[v2-sregTM] NbPtIn [P-62m], on the lattice of ZrPtIn: theoretical electronic band gap = 0.00 eV
[PET-OMat-S+D3(BJ) (machine-learned potential)] AgYSe₂ [P4̄2₁m, no. 113]: V/N = 23.5 Å3/atom